Within DFT-PBEsol, NaIn2BiI6 (R3) is found to have an elastic modulus C13 of 11.66 GPa, an elastic modulus C33 of 13.00 GPa, an elastic modulus C44 of 4.17 GPa and a Poisson's ratio (Hill) of 0.414.
intermetallic Rh4CoAl5 (P4/mmm) was studied in DFT-PBEsol, where its elastic modulus C13 equals 139.4 GPa, its elastic modulus C33 equals 349.0 GPa, its elastic modulus C44 equals 124.4 GPa, its highest spin moment of any atom equals 0.331 μB, its Poisson's ratio (Hill) equals 0.268 and its longitudinal sound velocity vl (polycrystalline) equals 6.769 km s⁻¹.